Calculated properties

| compound | case | theory | remark | wavenumber of the stiffest harmonic H mode [cm^-1] | H Bader charge [e] |
|---|---|---|---|---|---|
| H interstitial in low-density amorphous InGaZnO4 (4.75 g/cm³) | charge -1, with H bonded to In at 1.86 Å, Zn at 1.96 Å, and 2.72 Å from the nearest O | DFT-r2SCAN | a learned potential made the glass; this method's wavenumbers just missed their lab check | 1273 | -0.42 |